First-principles data

Calculations on Ga incorporated on the Al sublattice neighboring Ca incorporated on the Al sublattice in aluminum nitride (charge +1, spin 1, about C1 symmetry, nucleus: Al with 4 N at 1.85 to 1.93 Å, 1.93 Å from the atom with the most spin) with DD-PBE0 on HSE06 geometries (remark: the isotropic part lacks core polarization) yield an isotropic ²⁷Al hyperfine coupling a of -11.3 MHz and an axial ²⁷Al hyperfine coupling b (A∥ = a + 2b) of 0.47 MHz.
Calculations on a Ru interstitial in α-alumina (R-3c, rhombohedral) (charge -1, spin 1/2, about C1 symmetry, nucleus: Al with 6 O at 1.86 to 2.05 Å, 2.88 Å from the atom with the most spin) with r2SCAN on HSE06 geometries (remark: this charge is never the stable one; the isotropic part lacks core polarization) yield an isotropic ²⁷Al hyperfine coupling a of -10.6 MHz and an axial ²⁷Al hyperfine coupling b (A∥ = a + 2b) of 1.20 MHz.